Simulation summary

Compound  Symmetry  Theory  Result
Cs3LiHg2Cl9  P-3m1  r2SCAN+rVV10  shortest Li–Cl distance 2.54 Å; shortest Hg–Cl distance 2.56 Å; shortest Cs–Cl distance 3.63 Å
Ca5Bi2As2  #64  r2SCAN+rVV10  shortest Ca–As distance 2.88 Å; shortest Ca–Bi distance 3.17 Å
EuPo  #225  r2SCAN+rVV10  shortest Eu–Po distance 3.34 Å
CaMoO3  C2/c  r2SCAN+U  shortest Mo–O distance 1.91 Å; shortest Ca–O distance 2.29 Å
LaYInAl  #216  r²SCAN  shortest La–Al distance 3.28 Å; shortest La–In distance 3.28 Å; shortest Y–In distance 3.28 Å
CsAgAl2Cl8  P-3  r2SCAN+rVV10  shortest Al–Cl distance 2.15 Å; shortest Ag–Cl distance 2.74 Å; shortest Cs–Cl distance 3.68 Å
FeCo  #11  r²SCAN  shortest Fe–Co distance 2.43 Å
CaAsI  #11  r2SCAN+rVV10  closest As–As contact distance 2.57 Å; shortest Ca–As distance 3.00 Å; shortest Ca–I distance 3.20 Å
LaSc2Mg  P4mm  r²SCAN  shortest Sc–Mg distance 3.20 Å; closest Sc–Sc contact distance 3.22 Å; closest La–La contact distance 3.44 Å
MnAlPa2O8  #12  r²SCAN  shortest Al–O distance 1.85 Å; shortest Mn–O distance 1.87 Å; shortest Pa–O distance 2.05 Å
Sr2Pd4Ga3Si  #115  r²SCAN  shortest Pd–Ga distance 2.52 Å; shortest Pd–Si distance 2.52 Å; shortest Sr–Pd distance 3.33 Å
LaYO2Se  #11  r²SCAN  shortest Y–O distance 2.22 Å; shortest La–O distance 2.34 Å; shortest Y–Se distance 2.97 Å
La3ZnGa3  #12  r²SCAN  closest Ga–Ga contact distance 2.61 Å; shortest Zn–Ga distance 2.61 Å; shortest La–Ga distance 3.16 Å
ScCrIr2Sb2  #31  r²SCAN  shortest Cr–Ir distance 2.55 Å; shortest Ir–Sb distance 2.63 Å; shortest Sc–Ir distance 2.71 Å
Tb3ReB7  #63  r²SCAN  closest B–B contact distance 1.75 Å; shortest Re–B distance 2.33 Å; shortest Tb–B distance 2.66 Å
Ba2Cu2FeF12  #2  r2SCAN+U  shortest Cu–F distance 1.86 Å; shortest Fe–F distance 1.90 Å; shortest Ba–F distance 2.70 Å
CoReO4  #65  r2SCAN+U  shortest Re–O distance 1.82 Å; shortest Co–O distance 2.04 Å
CuZnPdF6  #163  r²SCAN  shortest Cu–F distance 2.02 Å; shortest Zn–F distance 2.03 Å; shortest Pd–F distance 2.19 Å
Hf4FeGa3  #25  r²SCAN  closest Ga–Ga contact distance 2.49 Å; shortest Fe–Ga distance 2.52 Å; shortest Hf–Fe distance 2.62 Å; shortest Hf–Ga distance 2.75 Å
Tl2HfSnS5  #36  r2SCAN+rVV10  shortest Sn–S distance 2.30 Å; shortest Hf–S distance 2.34 Å; shortest Tl–S distance 3.02 Å
MgCrTeO6  #163  r²SCAN  shortest Te–O distance 1.93 Å; shortest Cr–O distance 1.95 Å; shortest Mg–O distance 2.04 Å
RuIr2Te6  #12  r²SCAN  shortest Ir–Te distance 2.61 Å; shortest Ru–Te distance 2.65 Å
Rb2Zr(AsO4)2  #147  r²SCAN  shortest As–O distance 1.66 Å; shortest Zr–O distance 2.09 Å; shortest Rb–O distance 2.78 Å
Ba2CuFe2F14  #15  r2SCAN+U  shortest Fe–F distance 1.79 Å; shortest Cu–F distance 1.86 Å; shortest Ba–F distance 2.59 Å
Zr3CrMn8  #1  r²SCAN  closest Mn–Mn contact distance 2.50 Å; shortest Cr–Mn distance 2.89 Å; shortest Zr–Mn distance 2.91 Å
K5TlBr6  #12  r2SCAN+rVV10  shortest K–Br distance 3.25 Å; shortest Tl–Br distance 3.31 Å
C8H6ClN3O2S4  #2  r2SCAN+rVV10  shortest C–Cl distance 1.71 Å; shortest C–S distance 1.72 Å
CrAu14Al  Amm2  r²SCAN  shortest Au–Al distance 2.61 Å; shortest Cr–Au distance 2.82 Å; closest Au–Au contact distance 2.83 Å
Rb3Ca2RhO6  #12  r²SCAN  shortest Rh–O distance 2.00 Å; shortest Ca–O distance 2.36 Å; shortest Rb–O distance 2.76 Å
Ba3Sr3Bi2N2  P63/mmc  r2SCAN+rVV10  shortest Sr–N distance 2.60 Å; shortest Ba–N distance 2.69 Å; shortest Ba–Bi distance 3.75 Å; shortest Sr–Bi distance 3.75 Å
NaSnF5  #15  r²SCAN  shortest Sn–F distance 1.93 Å; shortest Na–F distance 2.21 Å
CoCr(PO4)2  P21/m  r2SCAN+U  shortest P–O distance 1.51 Å; shortest Co–O distance 1.85 Å; shortest Cr–O distance 1.93 Å